Computed values

AuCrS2 (R-3m), -2% biaxial strain in the (10-10) plane | DFT-HSE06 | maximum zone-centre phonon frequency ω_max of the modelled cell 458.1 cm-1 | largest atomic spin magnetic moment 2.940 Bohr magnetons | energy difference ΔE with respect to the unstrained lattice 11.47 meV atom⁻¹ | average in-plane stress (tensile positive) -4.800 GPa
GeO (P4/nmm) | DFT (LDA) | maximum zone-centre phonon frequency ω_max of the modelled cell 537.2 cm-1
AgAlSeS (I2_12_12_1) | DFT-HSE06 | maximum zone-centre phonon frequency ω_max of the modelled cell 429.9 cm-1 | AgAlSe2–AgAlS2 mixing energy (I-42d endmembers as reference) 5.573 meV atom⁻¹
NiO (R-3m), -2.25% uniaxial strain along [11-20], other dimensions held | DFT-HSE06 | maximum zone-centre phonon frequency ω_max of the modelled cell 571.8 cm-1 | largest atomic spin magnetic moment 1.693 Bohr magnetons | energy difference ΔE with respect to the unstrained lattice 5.404 meV atom⁻¹ | stress along the uniaxial loading direction (positive for tension) -8.527 GPa [experiment: unstrained NiO (NaCl type, rhombohedrally distorted, R-3m): ordered moment = 1.8 μB (for Ni)]
AcCuF6 (C2/m), 2.5 GPa | DFT-HSE06 | maximum zone-centre phonon frequency ω_max of the modelled cell 599.3 cm-1 | largest atomic spin magnetic moment 1.310 Bohr magnetons
ordered Al0.5In0.5Se2 (C2/m) | optPBE-vdW | maximum zone-centre phonon frequency ω_max of the modelled cell 314.9 cm-1
Ni4Sn5Ge3 (P-43m) | DFT-r2SCAN | maximum zone-centre phonon frequency ω_max of the modelled cell 217.9 cm-1 | NiSn2–NiGe2 mixing energy (Fm-3m endmembers as reference) 38.41 meV atom⁻¹
B3AsPSb (Cm) | DFT-PBEsol | maximum zone-centre phonon frequency ω_max of the modelled cell 761.1 cm-1 | B3As2Sb–B3P2Sb mixing energy (Imm2 endmembers as reference) 3.051 meV atom⁻¹
GaBN2 (P-4m2) | BEEF-vdW | maximum zone-centre phonon frequency ω_max of the modelled cell 919.4 cm-1
K2RuO2Cl4 (I4/mmm) | DFT-r2SCAN | maximum zone-centre phonon frequency ω_max of the modelled cell 910.5 cm-1
Ca2LaNbO6 (I4/m) | DFT-r2SCAN | maximum zone-centre phonon frequency ω_max of the modelled cell 807.4 cm-1
BaSr2WO6 (C2/m) | DFT-PBEsol | maximum zone-centre phonon frequency ω_max of the modelled cell 778.0 cm-1
FeTaO4 (I-4m2), -3.6% biaxial strain in the (001) plane | DFT-r2SCAN | maximum zone-centre phonon frequency ω_max of the modelled cell 1021 cm-1 | energy difference ΔE with respect to the unstrained lattice 31.96 meV atom⁻¹ | average in-plane stress (tensile positive) -11.32 GPa
La2SeSPo (Cm) | DFT-PBEsol | maximum zone-centre phonon frequency ω_max of the modelled cell 238.1 cm-1 | La2S2Po–La2Se2Po mixing energy (P-3m1 endmembers as reference) 14.33 meV atom⁻¹
ordered GaSb0.5As0.5 (Cm) | DFT-PBEsol | maximum zone-centre phonon frequency ω_max of the modelled cell 254.4 cm-1 | GaSb–GaAs mixing energy (R-3m endmembers as reference) 7.860 meV atom⁻¹
MnZnO2 (P-4m2) | DFT-HSE06 | maximum zone-centre phonon frequency ω_max of the modelled cell 529.2 cm-1 | largest atomic spin magnetic moment 4.269 Bohr magnetons | ZnO–MnO mixing energy (F-43m endmembers as reference) -10.17 meV atom⁻¹
NbMo (Imma) | PET-MAD-S 1.6 (machine-learned potential) | maximum zone-centre phonon frequency ω_max of the modelled cell 205.2 cm-1
Hf2SiGeO8 (I-4m2) | DFT-PBEsol | maximum zone-centre phonon frequency ω_max of the modelled cell 978.2 cm-1 | HfSiO4–HfGeO4 mixing energy (I41/amd endmembers as reference) 6.352 meV atom⁻¹
MgSc2O4 (Fd-3m) | DFT-r2SCAN | maximum zone-centre phonon frequency ω_max of the modelled cell 628.4 cm-1
BiAs2PS6 (Pm) | rVV10 | maximum zone-centre phonon frequency ω_max of the modelled cell 435.9 cm-1
CoFe (R-3m) | EAM (force field) | maximum zone-centre phonon frequency ω_max of the modelled cell 290.1 cm-1
BaSr4Mg (P4/mmm) | MACE-MPA-0 (machine-learned potential) | maximum zone-centre phonon frequency ω_max of the modelled cell 151.1 cm-1
AlGaP2O8 (C2) | DFT-r2SCAN | maximum zone-centre phonon frequency ω_max of the modelled cell 1208 cm-1 | GaPO4–AlPO4 mixing energy (C2221 endmembers as reference) 0.212 meV atom⁻¹
ZrSn3O8 (Cm) | DFT-PBEsol | maximum zone-centre phonon frequency ω_max of the modelled cell 854.6 cm-1 | SnO2–ZrO2 mixing energy (C2/m endmembers as reference) -2.806 meV atom⁻¹